First-principles data

Calculations on SrMg2Hg2 (space group I4/mmm) (+2.4% biaxial strain in the (100) plane) with r²SCAN (remark: doubtful: the k-mesh, or the interpolation on it, may be too coarse) yield a strain normal to the (100) plane of -5.180 %.
Calculations on PdPtBi₂O₈ (space group P2/m) (-1% (100) biaxial strain) with PBEsol (remark: doubtful: the cells may differ in a second way, such as a distortion that only some of them made, so their differences needn't come from the stated change) yield a strain normal to the (100) plane of 1.947 %.
Calculations on V6Ga2C (space group I4/mmm) (-1.5% biaxial strain in the (100) plane) with r²SCAN (remark: doubtful: the cells may differ in a second way, such as a distortion that only some of them made, so their differences needn't come from the stated change) yield a strain normal to the (100) plane of 2.857 %.